DFT results

Compound & Symmetry & System & Theory & Remark & Result & experimental value \\
\hline
cristobalite-type boron arsenate & - & (110) in-plane biaxial strain of -1.2% & RS-DDH & - & calculated E$_{gap}$ 8.21 eV & - \\
In$_{2}$Ag$_{3}$Cu & P1 & - & r2SCAN meta-GGA & - & DOS within ~0.4 eV of E$_{F}$ 0.270 states/eV per atom; highest Γ-point phonon frequency of the simulation cell 172.8 1/cm; mixing energy relative to Ag$_{2}$In and Cu$_{2}$In in the C2/c structure 36.10 meV atom⁻¹ & - \\
MgSrO$_{2}$ & P4/nmm & - & evGW0@r2SCAN & - & calculated smallest valence-to-conduction band gap at the same k-point 5.773 eV & - \\
ZnAg$_{2}$GeS$_{2}$Se$_{2}$ & Fmm2 & - & DFT (PBEsol) & - & lowest zone-centre optic mode frequency (negative when imaginary) 36.59 1/cm & - \\
magnesium metasilicate & R32 & at 4 GPa & evGW0@r2SCAN & - & calculated smallest valence-to-conduction band gap at the same k-point 9.110 eV & MgSiO3 (enstatite, Pbca) at ambient pressure: band gap = 8.8 eV (300 K, normal-incidence specular reflectance) \\
BiLaK$_{2}$Se$_{4}$ & P2/m & - & PET-MAD-S 1.6 (machine-learned potential) & - & bulk elastic modulus 33 GPa & - \\
WTiC2 & P31m & - & HSE06 hybrid DFT & - & E$_{f}$ 0.01 eV/atom & - \\
tantalum(IV) sulfide & R-3m & +6.75% [11-20]/[1-100] shear strain & rev-vdW-DF2 & - & lowest zone-centre optic mode frequency (negative when imaginary) 215.4 1/cm & - \\
SnGa$_{2}$MgO$_{6}$ & P-3m1 & - & DFT-LDA & - & hole effective mass m$_{h}$* harmonically averaged over directions 0.942 mₑ & - \\
Al$_{4}$Fe$_{5}$Si & P4/mmm & (110) in-plane biaxial strain of -3% & PET-OMat-S (machine-learned potential) & - & atomic volume 11.1 Å³/atom & - \\
NiSn & P213 & - & optB88-vdW & - & lowest zone-centre optic mode frequency (negative when imaginary) 75.53 1/cm & - \\
Al$_{2}$GaAs$_{2}$Sb & Cm & - & DFT (PBEsol) & doubtful & average electronic part of the relative permittivity 12.03; average κ$_{L}$ at room temperature 25.59 W/(m·K); directionally averaged lattice thermal conductivity at room temperature without isotope scattering 25.97 W/(m·K); directionally averaged long-wavelength refractive index 3.468 & - \\
AlYLi$_{2}$Se$_{2}$S$_{2}$ & C2 & - & MACE-MPA-0 (machine-learned potential) & - & lowest zone-centre optic mode frequency (negative when imaginary) 68.12 1/cm & - \\
GaPV$_{2}$O$_{8}$ & C2/m & - & DFT (PBEsol) & - & magnetic moment 0.17 μ_B/atom & - \\
AlGaZn$_{2}$Ca & I-4m2 & - & PBEsol+D3(BJ) & - & DOS within ~0.2 eV of E$_{F}$ 0.334 states/eV per atom & - \\
TlSnBr3 & R3c & - & DFT (PBEsol) & - & length of lattice vector a 7.936 Å; c lattice constant 19.91 Å; D$_{calc}$ 5.165 g cm⁻³; average nearest-neighbor distance 2.964 Å; average distance from Tl to its 6 nearest neighbors 3.315 Å & - \\
ScInAu$_{2}$Se$_{3}$S & P1 & - & DFT (PBEsol) & doubtful & average electron effective mass 0.48 mₑ & - \\
In3Ga4Sb7 & R3m & - & PET-OMat-S+D3(BJ) (machine-learned potential) & - & G$_{VRH}$ 21.01 GPa; E$_{VRH}$ 54.26 GPa; elastic constant C$_{11}$ 75.27 GPa; elastic constant C$_{12}$ 29.28 GPa; elastic constant C$_{13}$ 24.54 GPa; elastic constant C$_{33}$ 83.38 GPa & - \\
Ba$_{2}$NF & R-3m & (0001) in-plane biaxial strain of +0.8% & optB88-vdW & - & atomic volume 23.0 Å³/atom & - \\
Al$_{3}$Sr$_{2}$Ge & P-6m2 & - & HSE06 hybrid DFT & - & DOS within ~0.2 eV of E$_{F}$ 0.340 states/eV per atom & - \\
MoZrTe$_{4}$ & Pmmn & - & rVV10 & - & atomic volume 28.7 Å³/atom & - \\
rock-salt HfC & Fm-3m & +2% biaxial strain in the (111) plane & PET-OMAD-S (machine-learned potential) & - & lowest zone-centre optic mode frequency (negative when imaginary) 363.4 1/cm & - \\
TaRh2 & Cmcm & - & PBEsol+DMFT & - & maximum dynamically screened moment of a d shell in the paramagnetic state 0.060 Bohr magnetons; max. instantaneous d moment 1.251 Bohr magnetons; m*/m$_{band}$ 1.090 & - \\
ZnMg$_{3}$Ca & I4mm & - & LAK & doubtful: it includes the strain energy of another functional's geometry & E$_{f}$ -0.03 eV/atom & - \\
Zn$_{4}$PdIr$_{2}$ & I4/mmm & - & r2SCAN meta-GGA & - & phonon contribution to the basal-plane electrical resistivity at room temperature 5.550 micro-ohm cm; phonon contribution to the c-axis resistivity at room temperature 12.04 micro-ohm cm; λ$_{ep}$ 0.122; electronic MFP λ$_{e}$ (T = 300 K) 33.68 nm & - \\
HfMoTiC$_{3}$ & P3m1 & - & LAK & - & DOS within ~0.4 eV of E$_{F}$ 0.318 states/eV per atom & - \\
MgIrGa & I4mm & +2% biaxial strain in the (001) plane, other dimensions held & PET-OMat-S (machine-learned potential) & - & E$_{strain}$ 9.331 meV atom⁻¹; average in-plane stress (σ$_{xx}$ + σ$_{yy}$)/2 (tensile > 0) 4.684 GPa & - \\
TiMo2Si6 & C222 & - & WC & - & DOS within ~0.2 eV of E$_{F}$ 0.372 states/eV per atom & - \\
Mo$_{2}$YLaN$_{6}$ & Pm & - & DFT (PBEsol) & doubtful & hole effective mass m$_{h}$* harmonically averaged over directions 1.337 mₑ & - \\
TaSi$_{4}$C$_{5}$ & Cm & - & HSE06 hybrid DFT & - & E$_{f}$ 0.66 eV/atom & - \\
CdLi$_{2}$SiSe$_{4}$ & I-4 & - & rev-vdW-DF2 & - & lowest zone-centre optic mode frequency (negative when imaginary) 52.27 1/cm & - \\
NbTaK$_{2}$O$_{6}$ & Imm2 & - & DFT (PBEsol) & without LO-TO splitting & highest phonon wavenumber at q = 0 (without LO–TO splitting) 901 1/cm & - \\